Computed values

compound  symmetry  method  resistivity at 300 K [μΩ cm]
IrSrTi  P4/nmm  PBEsol  72.2
CoCuSn4  P4/mmm  r2SCAN  15.3
Ta4Co3  P6/mmm  r2SCAN  35.9
AuRuZnZr  I4̄m2  PBEsol  14.9